Within LDA, K2AlF6 (potassium aluminum fluoride) [P-3m1] is found to have an energy of formation of -3.09 eV/atom.

ZrSnO4 (zirconium tin oxide) [Cmmm] was studied in vdW-DF-cx, where its energy of formation equals -2.64 eV/atom.

Within HSE06, HgIn4Sb4S [R3m] is found to have an energy of formation of -0.23 eV/atom.

Within r²SCAN+D3(BJ), Rb3AgO2 (rubidium silver oxide) [Ibam] (remark: doubtful: it includes the strain energy of another functional's geometry) is found to have an energy of formation of -1.00 eV/atom.